Simulation summary

When Ca2CsCl5 in No. 65 is calculated with r2SCAN+rVV10, the E_f is -2.7 eV/atom.